First-principles data

## Ti4PdSi (P4/mcc)
DFT (r2SCAN) results
volume-normalized absorption cross section of a small nanosphere in water (400–700 nm): 15 μm²/μm³
volume-normalized absorption cross section of a small nanosphere in water (700–1350 nm): 4.4 μm²/μm³

## BaIn2Sn (P21/m)
DFT (r2SCAN) results
volume-normalized absorption cross section of a small nanosphere in water (400–700 nm): 14 μm²/μm³
volume-normalized absorption cross section of a small nanosphere in water (700–1350 nm): 5.2 μm²/μm³

## Ca4LaTe5 (I4/mmm)
r²SCAN+rVV10 results
volume-normalized absorption cross section of a small nanosphere in water (400–700 nm): 2.3 μm²/μm³
volume-normalized absorption cross section of a small nanosphere in water (700–1350 nm): 5.5 μm²/μm³

## Rh2CuAl3 (Cmmm)
DFT (r2SCAN) results
volume-normalized absorption cross section of a small nanosphere in water (400–700 nm): 24 μm²/μm³
volume-normalized absorption cross section of a small nanosphere in water (700–1350 nm): 6.0 μm²/μm³

## SrCaAg2Bi2 (P-3m1)
r²SCAN+rVV10 results
volume-normalized absorption cross section of a small nanosphere in water (400–700 nm): 11 μm²/μm³
volume-normalized absorption cross section of a small nanosphere in water (700–1350 nm): 1.8 μm²/μm³

## CaIrSn (Pnma)
DFT (r2SCAN) results
volume-normalized absorption cross section of a small nanosphere in water (400–700 nm): 24 μm²/μm³
volume-normalized absorption cross section of a small nanosphere in water (700–1350 nm): 6.8 μm²/μm³

## La5In2Ga (Pbam)
DFT (r2SCAN) results
volume-normalized absorption cross section of a small nanosphere in water (400–700 nm): 18 μm²/μm³
volume-normalized absorption cross section of a small nanosphere in water (700–1350 nm): 4.5 μm²/μm³

## Y3MgRhIr2Sn2 (Amm2)
DFT (r2SCAN) results
volume-normalized absorption cross section of a small nanosphere in water (400–700 nm): 15 μm²/μm³
volume-normalized absorption cross section of a small nanosphere in water (700–1350 nm): 6.0 μm²/μm³

## SrCaPd2P2 (P-3m1)
DFT (r2SCAN) results
volume-normalized absorption cross section of a small nanosphere in water (400–700 nm): 28 μm²/μm³
volume-normalized absorption cross section of a small nanosphere in water (700–1350 nm): 6.4 μm²/μm³

## La4ON3 (Cmmm)
DFT (r2SCAN) results
volume-normalized absorption cross section of a small nanosphere in water (400–700 nm): 8.4 μm²/μm³
volume-normalized absorption cross section of a small nanosphere in water (700–1350 nm): 25 μm²/μm³

## YAgGa3 (I4mm)
DFT (r2SCAN) results
volume-normalized absorption cross section of a small nanosphere in water (400–700 nm): 10 μm²/μm³
volume-normalized absorption cross section of a small nanosphere in water (700–1350 nm): 3.6 μm²/μm³

## Y3Ni2Au (P4/mmm)
DFT (r2SCAN) results
volume-normalized absorption cross section of a small nanosphere in water (400–700 nm): 26 μm²/μm³
volume-normalized absorption cross section of a small nanosphere in water (700–1350 nm): 8.4 μm²/μm³

## ordered Ta1.5Nb1.5Ru (Immm)
DFT (r2SCAN) results
volume-normalized absorption cross section of a small nanosphere in water (400–700 nm): 11 μm²/μm³
volume-normalized absorption cross section of a small nanosphere in water (700–1350 nm): 3.6 μm²/μm³

## Sc2Zn5Ga (Cmcm)
DFT (r2SCAN) results
volume-normalized absorption cross section of a small nanosphere in water (400–700 nm): 19 μm²/μm³
volume-normalized absorption cross section of a small nanosphere in water (700–1350 nm): 4.9 μm²/μm³

## Sc6Ti7Ni16 (Fm-3m)
DFT (r2SCAN) results
volume-normalized absorption cross section of a small nanosphere in water (400–700 nm): 13 μm²/μm³
volume-normalized absorption cross section of a small nanosphere in water (700–1350 nm): 5.0 μm²/μm³

## MgIn2Sn6 (C2/m)
DFT (r2SCAN) results
volume-normalized absorption cross section of a small nanosphere in water (400–700 nm): 7.5 μm²/μm³
volume-normalized absorption cross section of a small nanosphere in water (700–1350 nm): 3.6 μm²/μm³

## ordered Ta0.5Nb2.5W (I4/mmm)
DFT (r2SCAN) results
volume-normalized absorption cross section of a small nanosphere in water (400–700 nm): 12 μm²/μm³
volume-normalized absorption cross section of a small nanosphere in water (700–1350 nm): 4.9 μm²/μm³

## Mg3Au2Sn (P4/mmm)
DFT (r2SCAN) results
volume-normalized absorption cross section of a small nanosphere in water (400–700 nm): 11 μm²/μm³
volume-normalized absorption cross section of a small nanosphere in water (700–1350 nm): 1.5 μm²/μm³

## Ta5Ru4Rh (P4/mmm)
DFT (r2SCAN) results
volume-normalized absorption cross section of a small nanosphere in water (400–700 nm): 9.0 μm²/μm³
volume-normalized absorption cross section of a small nanosphere in water (700–1350 nm): 5.2 μm²/μm³

## Ca5Bi3O12 (P-62m)
DFT (r2SCAN) results
volume-normalized absorption cross section of a small nanosphere in water (400–700 nm): 1.7 μm²/μm³
volume-normalized absorption cross section of a small nanosphere in water (700–1350 nm): 2.6 μm²/μm³

## MgHf6Rh5 (Immm)
DFT (r2SCAN) results
volume-normalized absorption cross section of a small nanosphere in water (400–700 nm): 19 μm²/μm³
volume-normalized absorption cross section of a small nanosphere in water (700–1350 nm): 5.6 μm²/μm³

## HfCu4Sn (F-43m)
DFT (r2SCAN) results
volume-normalized absorption cross section of a small nanosphere in water (400–700 nm): 14 μm²/μm³
volume-normalized absorption cross section of a small nanosphere in water (700–1350 nm): 3.2 μm²/μm³

## Cu3Sn (Cmcm)
DFT (r2SCAN) results
volume-normalized absorption cross section of a small nanosphere in water (400–700 nm): 14 μm²/μm³
volume-normalized absorption cross section of a small nanosphere in water (700–1350 nm): 5.6 μm²/μm³

## La3Ga2Ge4 (C2/m)
DFT (r2SCAN) results
volume-normalized absorption cross section of a small nanosphere in water (400–700 nm): 14 μm²/μm³
volume-normalized absorption cross section of a small nanosphere in water (700–1350 nm): 5.5 μm²/μm³

## NbRhPtCu (I-4m2)
DFT (r2SCAN) results
volume-normalized absorption cross section of a small nanosphere in water (400–700 nm): 8.6 μm²/μm³
volume-normalized absorption cross section of a small nanosphere in water (700–1350 nm): 3.7 μm²/μm³

## Ti2V2Ni (I4/mmm)
DFT (r2SCAN) results
volume-normalized absorption cross section of a small nanosphere in water (400–700 nm): 13 μm²/μm³
volume-normalized absorption cross section of a small nanosphere in water (700–1350 nm): 4.1 μm²/μm³

## MgZrAu2Ga2 (P-6m2)
DFT (r2SCAN) results
volume-normalized absorption cross section of a small nanosphere in water (400–700 nm): 14 μm²/μm³
volume-normalized absorption cross section of a small nanosphere in water (700–1350 nm): 6.1 μm²/μm³

## EuMg2H6 (P4/mmm)
DFT (r2SCAN) results
volume-normalized absorption cross section of a small nanosphere in water (400–700 nm): 6.1 μm²/μm³
volume-normalized absorption cross section of a small nanosphere in water (700–1350 nm): 2.7 μm²/μm³

## Nb2NiSn (P4/mmm)
DFT (r2SCAN) results
volume-normalized absorption cross section of a small nanosphere in water (400–700 nm): 16 μm²/μm³
volume-normalized absorption cross section of a small nanosphere in water (700–1350 nm): 4.9 μm²/μm³

## Ba3Pt4Zn4 (I-43m)
DFT (r2SCAN) results
volume-normalized absorption cross section of a small nanosphere in water (400–700 nm): 16 μm²/μm³
volume-normalized absorption cross section of a small nanosphere in water (700–1350 nm): 8.7 μm²/μm³

## AgAuZn2 (Cm)
DFT (r2SCAN) results
volume-normalized absorption cross section of a small nanosphere in water (400–700 nm): 16 μm²/μm³
volume-normalized absorption cross section of a small nanosphere in water (700–1350 nm): 2.5 μm²/μm³

## WPd6Al (P4/mmm)
DFT (r2SCAN) results
volume-normalized absorption cross section of a small nanosphere in water (400–700 nm): 9.3 μm²/μm³
volume-normalized absorption cross section of a small nanosphere in water (700–1350 nm): 2.9 μm²/μm³